trigonal ZnCdO2 (P3m1), ε_biax = +4.5% in the (0001) plane, all other strains zero
functional: LAK
theoretical band gap: 0.5 eV

monoclinic Hf3Zr4N7 (C2/m), (001) in-plane biaxial strain of +3%
functional: LDA
theoretical band gap: 0.0 eV